Simulation summary

Compound	Space group	System	Theory	Remark	Result
kappa-AlF3	-	(310) surface plane, terminated by AlF3 over 2 F	r2SCAN	-	filled surface-state level above Ev 3.53 eV; surface LUMO depth below the bulk conduction band minimum 4.97 eV; azimuthally averaged tensile surface stress 1.2 N/m
C2H7N4NaO2	Pnma	(110) surface, ending in H (out of H4N4) over H (out of NaCHO2), C (out of CHN2), half a plane of H, HN2 (out of CHN2), NaCO2 (out of NaCHO2), H, H3N4 (out of H4N4) and H	r2SCAN+rVV10	-	filled surface-state level above Ev 0.18 eV; azimuthally averaged tensile surface stress 0.1 N/m
hexagonal In2BP3O12	P6_3/m, #176	(10-11) surface plane, terminated by a half-occupied layer of O over P	r2SCAN	-	filled surface-state level above Ev 2.34 eV; surface LUMO depth below the bulk conduction band minimum 0.64 eV; azimuthally averaged tensile surface stress 1.7 N/m
triclinic BaMg2(BO3)2	P-1, #2	(001) surface plane, terminated by MgO over B	r2SCAN	-	filled surface-state level above Ev 0.33 eV; azimuthally averaged tensile surface stress -0.9 N/m
orthorhombic Ca3Mn2O7	Cmc2_1, #36	(110) surface plane, terminated by O (out of CaO) over Ca (out of CaO) and O	r2SCAN+U	-	filled surface-state level above Ev 0.46 eV; azimuthally averaged tensile surface stress 0.8 N/m
Sm(SeO3)Cl	Pnma	(010) surface, ending in O over SmSeOCl	r2SCAN	4f levels left out	filled surface-state level above Ev 0.24 eV; azimuthally averaged tensile surface stress 0.4 N/m
Sr3MnSi2O8	P-3m1	(0001) surface, ending in O over half a plane of Sr and Si	r2SCAN+U	-	filled surface-state level above Ev 0.53 eV; surface LUMO depth below the bulk conduction band minimum 0.71 eV; azimuthally averaged tensile surface stress 0.6 N/m
rhombohedral KPO2NH	R-3, #148	(0001) surface plane, terminated by H (out of KH) over O, N, P, K (out of KH) and O	r2SCAN	-	filled surface-state level above Ev 0.44 eV; surface LUMO depth below the bulk conduction band minimum 0.45 eV; azimuthally averaged tensile surface stress 0.4 N/m
trigonal Ba2CaTe3	P-3m1, #164	(10-11) surface plane, terminated by a half-occupied layer of Te over Ba, Te and Ca	r2SCAN+rVV10	-	filled surface-state level above Ev 0.18 eV; azimuthally averaged tensile surface stress 0.2 N/m
hexagonal Sn6SiO8	P6_3mc, #186	(11-20) surface plane, terminated by 2 Sn over O	r2SCAN	-	filled surface-state level above Ev 0.29 eV; azimuthally averaged tensile surface stress -0.8 N/m
monoclinic In2Ti2O7	C2/m, #12	(111) surface plane, terminated by O over O and In	r2SCAN	-	filled surface-state level above Ev 0.18 eV; surface LUMO depth below the bulk conduction band minimum 0.17 eV; azimuthally averaged tensile surface stress 0.5 N/m
Cs2WO4	Pnma	(101) surface, ending in 2 O over Cs	r2SCAN	-	filled surface-state level above Ev 0.54 eV; surface LUMO depth below the bulk conduction band minimum 0.30 eV; azimuthally averaged tensile surface stress 0.0 N/m
trigonal Y2ScN3	P-3m1, #164	(10-10) surface plane, terminated by YN over ScN	r2SCAN	-	filled surface-state level above Ev 0.31 eV; azimuthally averaged tensile surface stress -1.7 N/m
orthorhombic Fe2Mo3O12	-	(100) surface plane, terminated by O over O and MoO	r2SCAN+U	-	filled surface-state level above Ev 0.32 eV; azimuthally averaged tensile surface stress 0.6 N/m
tetragonal CaV4O9	P4/n, #85	(001) surface plane, terminated by Ca over 4 O and 4 V	r2SCAN+U	-	filled surface-state level above Ev 0.10 eV; surface LUMO depth below the bulk conduction band minimum 0.31 eV; azimuthally averaged tensile surface stress -0.1 N/m
orthorhombic MgSiN2	Pna21	(110) surface, ending in MgN over Mg	r2SCAN	-	filled surface-state level above Ev 1.01 eV; surface LUMO depth below the bulk conduction band minimum 1.53 eV; azimuthally averaged tensile surface stress 1.1 N/m